## Hf<sub>2</sub>Si<sub>4</sub>TiW (Pmm2), lattice parameters set to Nb<sub>2</sub>WTiSi<sub>4</sub> values
r2SCAN results
electronic DOS in a window of about ±0.2 eV centered on the Fermi energy: 0.631 states/eV per atom

## RhCu2Al3 (P4/mmm)
vdW-DF-C09 results
electronic DOS in a window of about ±0.2 eV centered on the Fermi energy: 0.351 states/eV per atom

## PdCu4Sb (F-43m), +3.38% shear strain between [001] and [110]
PBEsol results
electronic DOS in a window of about ±0.2 eV centered on the Fermi energy: 0.398 states/eV per atom
energy relative to the unstrained structure: 2.230 meV per atom
shear stress τ: 1.609 GPa

## Ge<sub>2</sub>LaMgPd<sub>2</sub> (P-3m1)
SCAN results
electronic DOS in a window of about ±0.2 eV centered on the Fermi energy: 0.496 states/eV per atom

## HfS<sub>3</sub>TeZr (P3m1), +1.5% biaxial strain parallel to (0001), zero out-of-plane strain
rVV10 results
electronic DOS in a window of about ±0.2 eV centered on the Fermi energy: 0.236 states/eV per atom
energy relative to the unstrained structure: 4.186 meV per atom
mean in-plane stress σ<sub>∥</sub> (positive = tensile): 1.844 GPa

## C<sub>2</sub>N<sub>2</sub>Ti<sub>3</sub>V (P4mm)
optB86b-vdW results
electronic DOS in a window of about ±0.2 eV centered on the Fermi energy: 0.393 states/eV per atom

## C<sub>2</sub>Mo<sub>2</sub>Nb (R-3m)
PBEsol results
electronic DOS in a window of about ±0.2 eV centered on the Fermi energy: 0.505 states/eV per atom
Voigt–Reuss–Hill shear modulus: 133.6 GPa
polycrystalline Young's modulus (Hill): 348.5 GPa
stiffness matrix element C11: 529.2 GPa
stiffness matrix element C12: 164.5 GPa
stiffness matrix element C13: 197.7 GPa

## CaCuGaSr (Amm2)
AM05 results
electronic DOS in a window of about ±0.2 eV centered on the Fermi energy: 0.811 states/eV per atom
mean magnitude of the group velocity on the Fermi surface: 3.940 10⁵ m/s

## CdCu<sub>4</sub>Sc (F-43m), biaxial ε<sub>∥</sub> = +1.2%, (110) plane
r2SCAN+SOC results
electronic DOS in a window of about ±0.2 eV centered on the Fermi energy: 0.471 states/eV per atom
energy relative to the unstrained structure: 3.000 meV per atom
mean in-plane stress σ<sub>∥</sub> (positive = tensile): 2.760 GPa

## AgHfPdSi<sub>2</sub> (I-4m2), lattice parameters set to HfPdCuSi<sub>2</sub> values
PBEsol results
electronic DOS in a window of about ±0.2 eV centered on the Fermi energy: 0.277 states/eV per atom
orientationally averaged unscreened plasma frequency: 4.797 eV
bare in-plane plasma frequency ω<sub>p</sub>,ab: 4.676 eV
c-axis Drude plasma frequency: 5.031 eV
mean ρ<sub>0</sub> × λ over crystal directions: 14.15 10⁻¹⁶ Ω m²
basal-plane ρλ: 14.88 10⁻¹⁶ Ω m²

## MgPtSc (Cmcm), biaxial ε<sub>∥</sub> = -3%, (001) plane
MN12-SX results
electronic DOS in a window of about ±0.2 eV centered on the Fermi energy: 0.468 states/eV per atom

## SnSi2 (C2/m), on the lattice of GeSi2
PBEsol results
electronic DOS in a window of about ±0.2 eV centered on the Fermi energy: 0.044 states/eV per atom

## N<sub>5</sub>Ta<sub>2</sub>W<sub>3</sub> (P-6m2)
r2SCAN results
electronic DOS in a window of about ±0.2 eV centered on the Fermi energy: 0.379 states/eV per atom

## Co<sub>3</sub>IrRu<sub>2</sub>Ta<sub>2</sub> (C2/m)
r2SCAN results
electronic DOS in a window of about ±0.2 eV centered on the Fermi energy: 0.856 states/eV per atom

## Hf3Mo2Pd (P4/mmm), on the lattice of Nb3Mo2Pd
BLYP results
electronic DOS in a window of about ±0.2 eV centered on the Fermi energy: 0.865 states/eV per atom

## TaW2Nb2 (I4/mmm)
HSE06 results
electronic DOS in a window of about ±0.2 eV centered on the Fermi energy: 0.794 states/eV per atom